First-principles data

crystal  symmetry  system  method  remark  result
Si  Fd-3m  Ta on Si's site at the perfect screw dislocation, Burgers vector 1/2⟨110⟩, line along ⟨110⟩, core structure: glide set, reconstructed with a double period, one defect per 15.4 Å of line  HSE06 on r²SCAN geometries  the same calculation in r2SCAN missed its lab check  E_b to the dislocation (q = 0, E_b > 0 attractive) 1.62 eV; E_b to the dislocation (q = +1, E_b > 0 attractive) 1.56 eV; E_b to the dislocation (q = -1, E_b > 0 attractive) 1.60 eV
gaseous Mo(PH3)  -  name: (phosphine)molybdenum  B2GP-PLYP-D3(BJ)//ωB97X-D3(BJ)  not checked against measurements  anion VDE (anion is a weakly bound complex of fragments) 0.63 eV